DFT results

With MACE-MPA-0 (machine-learned potential), we obtain for NbTa2N3 in P-6, #174 a bulk modulus B of 362 GPa. Calculations on Co4Ti3ZrSb4 in P-43m, #215 with PET-OMat-S (machine-learned potential) yield a bulk modulus B of 133 GPa. Calculations on Hg3CdS4 in P-43m, #215 with PBEsol yield a bulk modulus B of 61 GPa. With PET-OMat-S (machine-learned potential), we obtain for Sc2YN3 in P-3m1, #164 a bulk modulus B of 176 GPa. With PET-MAD-S 1.6 (machine-learned potential), we obtain for GaAlSc4Y2N8 in P1, #1 a bulk modulus B of 172 GPa. Calculations on InGaNAs in P3m1 with PET-OMat-S (machine-learned potential) yield a bulk modulus B of 79 GPa. With PBEsol, we obtain for GaPO4 in C2221 a bulk modulus B of 17 GPa. With PBEsol, we obtain for Pa3Sb4 in I-43d, #220 a bulk modulus B of 100 GPa. Calculations on InGaSSe in R3m with PBE+D3(BJ) yield a bulk modulus B of 31 GPa. Calculations on Cd2ZnTe3 in Cmc21 with MACE-MPA-0 (machine-learned potential) yield a bulk modulus B of 38 GPa. Calculations on Al3InN4 in P-43m with SevenNet-l3i5 (machine-learned potential) yield a bulk modulus B of 170 GPa. With PET-OMAD-S (machine-learned potential), we obtain for TaVB4 in Immm a bulk modulus B of 259 GPa. Calculations on Ga3InTe2SeS in Cm, #8 with MACE-MPA-0+D3(BJ) (machine-learned potential) yield a bulk modulus B of 28 GPa. With MACE-MPA-0 (machine-learned potential), we obtain for Lu3AlO6 in Cm a bulk modulus B of 74 GPa. Calculations on NbTa3C4 in P4/mmm, #123 with PBE yield a bulk modulus B of 321 GPa. Calculations on LiGeTaO5 in Pnma, #62 with SevenNet-l3i5 (machine-learned potential) yield a bulk modulus B of 102 GPa. Calculations on NbTaLiNaO6 in R3, #146 with SevenNet-l3i5 (machine-learned potential) yield a bulk modulus B of 89 GPa. With PET-OMat-S (machine-learned potential), we obtain for Mo7In in Im-3m, #229 a bulk modulus B of 216 GPa. With PET-OMat-S (machine-learned potential), we obtain for CoRh in P6_3/mmc, #194 a bulk modulus B of 133 GPa. Calculations on InAgCs2Br2Cl4 in I4/mmm, #139 with MACE-MPA-0 (machine-learned potential) yield a bulk modulus B of 18 GPa. With SevenNet-l3i5 (machine-learned potential), we obtain for TiTaAl4 in Amm2 a bulk modulus B of 124 GPa. Calculations on PtRbCsI6 in F-43m, #216 with SevenNet-0+D3(BJ) (machine-learned potential) yield a bulk modulus B of 13 GPa. Calculations on AuAgCs2O2 in Fmmm, #69 with SevenNet-l3i5 (machine-learned potential) yield a bulk modulus B of 23 GPa. Experiment gives Au (Fm-3m) a bulk modulus of 173 GPa (fcc). Calculations on face-centered cubic Au with MACE-MPA-0 (machine-learned potential) yield a bulk modulus B of 135 GPa. When ZrC (Fm-3m) is measured, the bulk modulus is 220 GPa (single crystal, 298 K). With WC, we obtain for rock-salt ZrC in Fm-3m a bulk modulus B of 235 GPa. Calculations on Pt3PdS4 in Fmmm, #69 with MACE-MPA-0 (machine-learned potential) yield a bulk modulus B of 112 GPa. With PBEsol, we obtain for Si3Ge2Sn in P3m1, #156 a bulk modulus B of 72 GPa. With PET-OMAD-S (machine-learned potential), we obtain for TaTiGeSi3 in C2, #5 a bulk modulus B of 153 GPa. With PET-OMat-S (machine-learned potential), we obtain for Al2GaIn in Pm, #6 a bulk modulus B of 50 GPa. With SevenNet-l3i5 (machine-learned potential), we obtain for Zn2Ge2AsP3 in C2 a bulk modulus B of 69 GPa. Calculations on NbMnC2 in P6_3/mmc, #194 with PBEsol yield a bulk modulus B of 326 GPa. Calculations on AgCaAs in P-62m, #189 with SevenNet-0 (machine-learned potential) yield a bulk modulus B of 54 GPa.